Computed values

Within r2SCAN, BaSrSi4O4N4 in P1 is found to have a strongest infrared line of 842 cm-1, a strongest infrared line's intensity of 2662 km/mol, a total infrared intensity of 12845 km/mol and a highest polar longitudinal frequency of 1090 cm-1. Within r2SCAN, trigonal SrPdTeO6 in P312, trigonal is found to have a strongest infrared line of 501 cm-1, a strongest infrared line's intensity of 2909 km/mol, a total infrared intensity of 4924 km/mol and a highest polar longitudinal frequency of 690 cm-1. Within r2SCAN, tetragonal Nb2Rh2GaSb in I-42d, tetragonal is found to have a strongest infrared line of 229 cm-1, a strongest infrared line's intensity of 1277 km/mol, a total infrared intensity of 3122 km/mol and a highest polar longitudinal frequency of 274 cm-1. monoclinic InTeI in P2_1/c, monoclinic was studied in r2SCAN+rVV10 and r2SCAN, where its strongest infrared line equals 150 cm-1, its strongest infrared line's intensity equals 92.9 km/mol, its total infrared intensity equals 272 km/mol and its highest polar longitudinal frequency equals 199 cm-1. Within r2SCAN, orthorhombic BaTb2ZnO5 in Pnma, orthorhombic is found to have a strongest infrared line of 296 cm-1, a strongest infrared line's intensity of 1382 km/mol, a total infrared intensity of 6696 km/mol and a highest polar longitudinal frequency of 601 cm-1. Within r2SCAN, Ag2MgScF7 in Imm2 is found to have a strongest infrared line of 416 cm-1, a strongest infrared line's intensity of 684 km/mol, a total infrared intensity of 3215 km/mol and a highest polar longitudinal frequency of 605 cm-1. cubic BaCaAuBi in F-43m, cubic was studied in r2SCAN+rVV10 and r2SCAN, where its strongest infrared line equals 101 cm-1, its strongest infrared line's intensity equals 732 km/mol, its total infrared intensity equals 1080 km/mol and its highest polar longitudinal frequency equals 143 cm-1. Within r2SCAN+rVV10 and r2SCAN, triclinic ZnInAlTe3Se in P1, triclinic is found to have a strongest infrared line of 305 cm-1, a strongest infrared line's intensity of 285 km/mol, a total infrared intensity of 1480 km/mol and a highest polar longitudinal frequency of 350 cm-1. Within r2SCAN+rVV10 and r2SCAN, cinnabar (HgS) in P3221 is found to have a strongest infrared line of 110 cm-1, a strongest infrared line's intensity of 127 km/mol, a total infrared intensity of 455 km/mol and a highest polar longitudinal frequency of 358 cm-1. monoclinic KNaSi2O5 in P2_1/c, monoclinic was studied in r2SCAN, where its strongest infrared line equals 961 cm-1, its strongest infrared line's intensity equals 1089 km/mol, its total infrared intensity equals 4951 km/mol and its highest polar longitudinal frequency equals 1163 cm-1. orthorhombic InI (indium(I) iodide) in Cmcm, orthorhombic was studied in r2SCAN+rVV10 and r2SCAN, where its strongest infrared line equals 58 cm-1, its strongest infrared line's intensity equals 113 km/mol, its total infrared intensity equals 331 km/mol and its highest polar longitudinal frequency equals 111 cm-1. Within r2SCAN+U and HSE06, CuNi2(PO4)2 in P-1 is found to have a strongest infrared line of 974 cm-1, a strongest infrared line's intensity of 1835 km/mol, a total infrared intensity of 8167 km/mol and a highest polar longitudinal frequency of 1187 cm-1. Within r2SCAN, hexagonal YHSe in P-6m2, hexagonal is found to have a strongest infrared line of 1072 cm-1, a strongest infrared line's intensity of 4100 km/mol, a total infrared intensity of 4997 km/mol and a highest polar longitudinal frequency of 1190 cm-1. Within r2SCAN, ferruccite (sodium tetrafluoroborate) is found to have a strongest infrared line of 1020 cm-1, a strongest infrared line's intensity of 606 km/mol, a total infrared intensity of 2034 km/mol and a highest polar longitudinal frequency of 1182 cm-1. triclinic ZnInGaSe2S2 in P1, triclinic was studied in r2SCAN, where its strongest infrared line equals 297 cm-1, its strongest infrared line's intensity equals 328 km/mol, its total infrared intensity equals 1795 km/mol and its highest polar longitudinal frequency equals 363 cm-1. Within r2SCAN, elpasolite Cs2NaBiF6 in Fm-3m is found to have a strongest infrared line of 290 cm-1, a strongest infrared line's intensity of 1479 km/mol, a total infrared intensity of 2163 km/mol and a highest polar longitudinal frequency of 389 cm-1. Within r2SCAN, monoclinic double perovskite strontium yttrium niobate is found to have a strongest infrared line of 501 cm-1, a strongest infrared line's intensity of 1294 km/mol, a total infrared intensity of 12376 km/mol and a highest polar longitudinal frequency of 706 cm-1. α-manganese tetrafluoride was studied in r2SCAN+U and HSE06, where its strongest infrared line equals 494 cm-1, its strongest infrared line's intensity equals 981 km/mol, its total infrared intensity equals 1865 km/mol and its highest polar longitudinal frequency equals 789 cm-1. Within r2SCAN, triclinic Tl2Cr2O7 (thallium dichromate) in P-1, triclinic is found to have a strongest infrared line of 784 cm-1, a strongest infrared line's intensity of 1986 km/mol, a total infrared intensity of 5861 km/mol and a highest polar longitudinal frequency of 1011 cm-1. Within r2SCAN+U and HSE06, BaDyFe4O7 in P1 is found to have a strongest infrared line of 386 cm-1, a strongest infrared line's intensity of 1255 km/mol, a total infrared intensity of 9106 km/mol and a highest polar longitudinal frequency of 649 cm-1. Within r2SCAN, monoclinic Ca3Ge2P4 in P2_1/c, monoclinic is found to have a strongest infrared line of 244 cm-1, a strongest infrared line's intensity of 579 km/mol, a total infrared intensity of 4756 km/mol and a highest polar longitudinal frequency of 395 cm-1. Within r2SCAN+rVV10 and r2SCAN, tetragonal BeCdSn2As4 in I-42m, tetragonal is found to have a strongest infrared line of 494 cm-1, a strongest infrared line's intensity of 406 km/mol, a total infrared intensity of 1539 km/mol and a highest polar longitudinal frequency of 498 cm-1. rhombohedral BaAl2Sb2O7 in R32, rhombohedral was studied in r2SCAN, where its strongest infrared line equals 724 cm-1, its strongest infrared line's intensity equals 2625 km/mol, its total infrared intensity equals 7226 km/mol and its highest polar longitudinal frequency equals 1019 cm-1. Within r2SCAN, monoclinic Ba3La2(CO3)5F2 in C2/m, monoclinic is found to have a strongest infrared line of 1429 cm-1, a strongest infrared line's intensity of 5914 km/mol, a total infrared intensity of 19468 km/mol and a highest polar longitudinal frequency of 1551 cm-1. Within r2SCAN, rhombohedral Ag3AuS2 in R32, rhombohedral is found to have a strongest infrared line of 341 cm-1, a strongest infrared line's intensity of 192 km/mol, a total infrared intensity of 535 km/mol and a highest polar longitudinal frequency of 353 cm-1. tetragonal SrAgInF6 in P4_2nm, tetragonal was studied in r2SCAN, where its strongest infrared line equals 421 cm-1, its strongest infrared line's intensity equals 345 km/mol, its total infrared intensity equals 1838 km/mol and its highest polar longitudinal frequency equals 512 cm-1. Within r2SCAN, Ag6TeO6 in R-3 is found to have a strongest infrared line of 399 cm-1, a strongest infrared line's intensity of 1938 km/mol, a total infrared intensity of 5940 km/mol and a highest polar longitudinal frequency of 599 cm-1. orthorhombic BaLaCuTe3 in Cmcm, orthorhombic was studied in r2SCAN+rVV10 and r2SCAN, where its strongest infrared line equals 120 cm-1, its strongest infrared line's intensity equals 338 km/mol, its total infrared intensity equals 973 km/mol and its highest polar longitudinal frequency equals 180 cm-1. Within r2SCAN, Li8N2Se in I41md is found to have a strongest infrared line of 455 cm-1, a strongest infrared line's intensity of 1973 km/mol, a total infrared intensity of 6053 km/mol and a highest polar longitudinal frequency of 713 cm-1. tetragonal ZnInAlSe4 in I-4, tetragonal was studied in r2SCAN+rVV10 and r2SCAN, where its strongest infrared line equals 367 cm-1, its strongest infrared line's intensity equals 510 km/mol, its total infrared intensity equals 1633 km/mol and its highest polar longitudinal frequency equals 384 cm-1. BiZn2ScO6 in R3 was studied in r2SCAN, where its strongest infrared line equals 377 cm-1, its strongest infrared line's intensity equals 3064 km/mol, its total infrared intensity equals 8346 km/mol and its highest polar longitudinal frequency equals 653 cm-1. monoclinic GeTaF7 in P2_1, monoclinic was studied in r2SCAN+rVV10 and r2SCAN, where its strongest infrared line equals 465 cm-1, its strongest infrared line's intensity equals 454 km/mol, its total infrared intensity equals 3493 km/mol and its highest polar longitudinal frequency equals 708 cm-1.